Within PET-OMat-S (machine-learned potential), Ga2AlBSb4 (R3m) is found to have an E_f of 0.1 eV/atom.
Nb₃W₃Al₂ (Pmm2) was studied in LDA, where its theoretical electronic band gap equals 0.0 eV.
Within MACE-MPA-0+D3(BJ) (machine-learned potential), Ga₂NP (P3m1) is found to have an E_f of -0.3 eV/atom.
Within r²SCAN, HfWN₂ (P-6m2) (under biaxial strain of +1.5% in the (0001) plane) is found to have a lattice parameter a of 2.989 Å, a c-axis lattice parameter of 5.693 Å, a crystal density of 14.72 g/cc, an average nearest-neighbour interatomic distance of 2.198 Å, a shortest bond length from N to its first coordination sphere of 2.156 Å and a d_max from N to its first coordination shell of 2.586 Å.